Simulation summary

Calculations on 3C-SiC [F-43m] (+3% uniaxial strain along [110]) with PBEsol yield a total (electronic + ionic) dielectric constant of 10.6. Measurements on unstrained SiC (3C, F-43m) find a static permittivity of 10.